Calculated properties

Within r2SCAN, VCoB3 (space group Cmcm, #63) is found to have a ΔHf of -0.60 eV/atom.